Hf3C2S (P6_3/mmc, no. 194) / DFT (r2SCAN) / average Bader charge of Hf: 1.93 e / average Bader charge of C: -2.19 e / average Bader charge of S: -1.40 e